DFT-r2SCAN gives a (110)-oriented tetragonal cerium dicarbide surface (7.9-Å-thick slab) (remark: doubtful: the average over energy may be far from the value at the Fermi level itself, and can even change the other way) a density of states within about 0.2 eV of the Fermi level of 1.805 states/eV per atom. B3PW91 predicts that a bromine substitutional on selenium (site 1 of 2) in MgAg2SiSSe3 (space group Cm) (substituted fraction x = 1/12) has a calculated widest gap near the Fermi level of 1.305 eV, a calculated gap between filled and empty levels of 1.305 eV, a net spin moment of the cell of 1 μB and a largest spin moment on one atom of 0.249 μB. DFT-r2SCAN gives a (110)-oriented Nb2W3Mo6 surface (space group C2/m) (8.8-Å-thick slab) a work function of 4.31 eV. DFT-HSE06 gives a (100)-oriented Ba4Bi2S surface (space group C2/m) (12.3-Å-thick slab) a calculated smallest direct gap of 0.605 eV.